Calculated properties

rev-vdW-DF2 gives Ru(cyclo[CH2CHCHCHCHCH]) adsorbed on Ru(0001) precovered with 3.9 CO per nm² (slab area 1.02 × 10⁻¹⁴ cm² per cell) (remark: this method missed its lab check on clean surfaces; it binds differently on the clean surface) a shift in adsorption energy vs. the clean surface (positive if weaker) of 0.00 eV.
RPBE//rev-vdW-DF2 predicts that (CH3)3CNH2 adsorbed on CO-precovered Mo(110) with 10.7 CO per nm² (slab area 1.12 × 10⁻¹⁴ cm² per cell) (remark: the same calculation in rev-vdW-DF2 missed its lab check on clean surfaces; it binds differently on the clean surface) has a shift in adsorption energy vs. the clean surface (positive if weaker) of 0.40 eV.